{"formula": "Ca3Ni4Cu2", "sg": "C2/m, #12", "xc": "r²SCAN", "C_abs/V of a small sphere in water (400–700 nm) [μm²/μm³]": 19, "C_abs/V of a small sphere in water (700–1350 nm) [μm²/μm³]": 5.2}